[r2SCAN+rVV10] Al-doped tetragonal (P42/nmc) Hf0.5Zr0.5O2 with Al on 6.25% of cation sites and compensating vacancies on 1.56% of O sites, in-plane lattice fixed to the polar phase's (001) plane at -1% biaxial strain, most stable orientation of this phase, one Hf15Zr15Al2O63 special quasirandom structure: effective coordination number of O = 3.1, mean bond distance of O to its bonded neighbours = 2.101 Å
[r2SCAN+rVV10] Sn-substituted Pbca Hf0.5Zr0.5O2 (antipolar orthorhombic), Sn/(all cations) = 6.25%, zero pressure, one Hf15Zr15Sn2O64 SQS: effective coordination number of O = 3.5, mean bond distance of O to its bonded neighbours = 2.139 Å